{"compound": "dried amorphous SiO2, with strained, exposed Si and 1.4 free OH per nm²", "system": "O atom (bonded to O and Si of the surface) of adsorbed atomic O, coverage 0.69 per nm²", "method": "r²SCAN on r²SCAN+rVV10 geometries", "remark": "one small patch, and a learned potential made the glass; the surface is metastable, as it has a lower form; a bond of the surface opens", "Bader charge of O (ground state) [e]": -0.79}
{"compound": "monoclinic HfO2", "space_group": "P21/c", "system": "Ti on Hf's site next to interstitial O, charge 0, on the O site with 3 Hf at 2.04 to 2.14 Å", "method": "r2SCAN meta-GGA", "Bader charge of O (one atom 2.6 Å from the defect's centre) [e]": -1.19, "Bader charge of Hf (one atom 2.6 Å from the defect's centre) [e]": 2.64, "Bader charge of O (one atom 3.0 Å from the defect's centre) [e]": -1.28, "Bader charge of O (one atom 3.2 Å from the defect's centre) [e]": -1.31, "Bader charge of O (one atom 3.3 Å from the defect's centre) [e]": -1.32, "Bader charge of O (one atom 3.4 Å from the defect's centre) [e]": -1.35}
{"compound": "alpha-Al2O3", "space_group": "R-3c", "system": "interstitial Co, charge +3, atom: O with 1 Co at 1.88 Å and 4 Al at 1.90 to 2.15 Å, 1.9 Å from the defect", "method": "r2SCAN meta-GGA", "Bader charge of O (ground state) [e]": -1.49, "change in the Bader charge of O (from the perfect crystal) [e]": 0.18}